compound  system  functional  remark  indium-115 quadrupolar coupling C_Q [MHz]
amorphous InGaZnO4 (cooled at 3 K/ps)  In atom (bonded to 6 O at 2.06 to 2.45 Å), defect-free, quenched sample 1  HSE06 on r²SCAN geometries  such values missed their lab check, which had only other elements; a learned potential made the glass; the sign means little, as η is near 1  163